Calculated properties

B2 W0.5Mo0.5
functional: r²SCAN
V/N: 15.7 A^3/atom

monoclinic ordered Si0.25Ge0.75O2 (C2), +1% uniaxial strain along [100]
functional: CHGNet 0.3.0 (machine-learned potential)
strain-induced change in total energy: 0.163 meV per atom
uniaxial stress (tension positive): 0.372 GPa

FePd (R-3m)
functional: WC
electronic density of states near the Fermi level (within about 0.2 eV): 0.943 states/eV per atom
⟨vF⟩: 3.611 10⁵ m/s
near-EF spin polarization: -70.47 %
highest spin moment of any atom: 2.966 μB
measured: FePd (CuAu type, P4/mmm): ordered moment = 2.9 μB (for Fe, ordered state)

SnCrTe3, two-dimensional crystal, on the lattice of GeCrTe3
functional: PBEsol
electronic density of states near the Fermi level (within about 0.2 eV): 0.222 states/eV per atom
near-EF spin polarization: -40.32 %
highest spin moment of any atom: 2.923 μB

hexagonal ordered CaSe0.5Te0.5 (P-6m2), on the lattice of Mn2SeTe
functional: HSE06
calculated lowest direct band-gap energy E_dir: 1.770 eV

CdCoMn4O8 (F-43m)
functional: r²SCAN
highest spin moment of any atom: 3.880 μB

magnesium metasilicate ilmenite, -1% uniaxial strain along [0001]
functional: HSE06@PBE
calculated energy band gap: 8.05 eV
measured: unstrained MgSiO3 (enstatite, Pbca): band gap = 8.8 eV (300 K, normal-incidence specular reflectance)

rhombohedral ordered Ga0.5Al0.5Sb0.25As0.75 (R3m), +4.5% biaxial strain in the (11-20) plane
functional: PET-OMat-S (machine-learned potential)
strain-induced change in total energy: 37.48 meV per atom
average of the two in-plane principal stresses (tension taken as positive): 4.958 GPa

orthorhombic Ga6NP5 (C222), -1.2% biaxial strain in the (001) plane
functional: PBE
longest P bond length in the first coordination shell: 2.395 Å
strain perpendicular to the (001) plane: 1.016 %

tetragonal iron (Fe) (I4/mmm), +1.6% biaxial strain in the (001) plane
functional: PBE
unit-cell parameter a: 2.456 Å
lattice parameter c: 3.640 Å
crystallographic density Dx: 8.447 g cm⁻³
mean nearest-neighbour distance: 2.456 Å
shortest bond length from Fe to its first coordination sphere: 2.456 Å
longest Fe bond length in the first coordination shell: 2.516 Å
measured: unstrained Fe (Im-3m): density = 7.86 g/cm³ (pure)

monoclinic ordered Sn0.25Ge0.75Se (Pm)
functional: rev-vdW-DF2
CBM effective mass: 0.23 mₑ

rhombohedral FeVO3 (R3c)
functional: AM05+U
magnetic moment: 0.60 μB/atom
measured: FeVO3 (phase not stated): saturation moment per atom = 0.03 μB (4.2 K, at 11 kG, weak net moment, vibrating coil magnetometer)